formula & space group & system & theory & remark & result & measured \\
\hline
rhombohedral LaLuAl2O6 & #155 & - & r²SCAN & - & formation energy -3.56 eV per atom & - \\
HfTiS4 & P3m1 & - & GW (G0W0 from PBE) & - & calculated band gap 1.26 eV & - \\
Zr5TiN6 & Pmmm & -2% biaxial strain in the (001) plane & r²SCAN & - & volume 11.4 Å³ per atom & - \\
Sr2ZrTiO6 & P4/mmm & - & r²SCAN & - & density 5.190 g/cm³; mean distance to the nearest neighbour 2.151 Å; lattice constant a 5.688 Å; lattice constant c 4.058 Å; mean distance from the Sr site to its 12 nearest neighbours 2.853 Å & - \\
rhombohedral Sr2LaRuO6 & #148 & - & AM05 & - & net magnetic moment 0.30 μB per atom & - \\
TiRuO3 & R3c & +2% uniaxial strain along [0001], other dimensions held & r²SCAN & - & energy relative to the unstrained cell 4.094 meV/atom; uniaxial stress, positive in tension 6.869 GPa & - \\
Mg3ZnO4 & R-3m & - & SevenNet-0 (machine-learned potential) & - & volume 9.8 Å³ per atom & - \\
CsSrCl3 & P1 & - & HSE06@PBE & - & calculated band gap 6.27 eV & - \\
tetragonal Pb2CoHgO4 & #123 & - & HSEsol & - & largest spin moment on one atom 0.217 μB & - \\
murdochite-type Mg6MnO8 & - & - & GGA-PBE & doubtful & mean electron effective mass 3.28 electron masses & - \\
trigonal Ga3AlAs4 & #156 & +1.2% axial strain in the [0001] direction & GW (G0W0 from PBE) & - & calculated band gap 1.35 eV & Ga0.75Al0.25As (alloy, F-43m): band gap 1.81 eV (film, 300 K, direct, reflectivity) \\
trigonal Li4Cr5O12 & #147 & - & r²SCAN & - & net magnetic moment 0.48 μB per atom & - \\
trigonal InScN2 & #156 & at the lattice parameters of InGaN2 & PBE0 & - & calculated smallest direct gap 3.585 eV & - \\
SnSSe & P3m1 & +2.4% biaxial strain in the (0001) plane & r²SCAN+D3(BJ) & - & calculated smallest direct gap 1.105 eV & - \\
trigonal AuCuSn2 & #164 & - & PET-OMAD-S (machine-learned potential) & - & volume 20.3 Å³ per atom & - \\
rhombohedral SrTi2HfO6 & #155 & - & GGA-PBE & - & net magnetic moment 0.16 μB per atom & - \\